{"compound": "wurtzite AlN", "system": "Be_Al–C_N pair, charge +1, spin 1/2, about Cs symmetry, nucleus: Al with 3 N at 1.85 to 1.91 Å and 1 C at 2.23 Å, 2.23 Å from the atom with the most spin, mean of 2 alike", "method": "HSE", "remark": "this charge is never the stable one", "quadrupole coupling eQVzz/h of ²⁷Al [MHz]": 12.5, "field-gradient asymmetry η": 0.59, "net spin on the atom (in its Voronoi cell) [electrons]": 0.062, "net s spin on the atom (in its PAW sphere) [electrons]": 0.007, "net p spin on the atom (in its PAW sphere) [electrons]": 0.021, "net d spin on the atom (in its PAW sphere) [electrons]": 0.008}